Simulation summary

At the ωB97M-V//r2SCAN+rVV10 level, tetrakis(dimethylamido)zirconium adsorbed on a full inhibitor layer of aniline (bound by aniline + OH* → C6H6N* + H2O; 2.3 per nm²), less one molecule per cell, on hydroxylated monoclinic ZrO2(-111), with 4.5 bridging OH per nm² (1.33 nm² cell) (remark: not checked against measurements) shows a molecular E_ads, negative for exothermic adsorption of -2.46 eV.